Calculated properties

Q: What does r²SCAN give for the recoil ejection of Cl from the surface of clean Si(100)-p(2×2) (buckled dimers) + 3.4 HCl/nm² (kick along the outward normal to the Cl atom, which has 1 Cl-Si bond to the surface and is outermost, 1.18 nm² cell at 0 K)?
A: The pre-recoil Cl–Si bond distance between the kicked species and the surface is 2.07 Å and the QTAIM charge of the kicked Cl atom prior to the kick is -0.75 e.